Simulation summary

- α-CsHF2 (I4/mcm), (112) surface, ending in F over Cs2H2F2: r2SCAN surface energy 0.17 J/m2
- Y₈Ge₃AsTe₄ (01-12) (R-3m), top layer 2 Y, then Ge₂Te₂: r2SCAN+rVV10 WF 3.65 eV